crystal  symmetry  theory  frequency of the lowest Γ-point optical mode (negative values denote imaginary frequencies) [cm-1]  ε∞ (isotropic average)  mean long-wavelength refractive index  linear birefringence (e-ray index minus o-ray index)
CaHfO3  R3c  r2SCAN  160.9  3.992  1.998  -0.034